Calculated properties

cubic SnSr6GeO2 (space group Fm-3m, No. 225) by LDA (remark: doubtful: the cell and its end members may not have kept one structure) -> mixing enthalpy with respect to Pm-3m Sr3SnO and Pm-3m Sr3GeO 3.285 meV/atom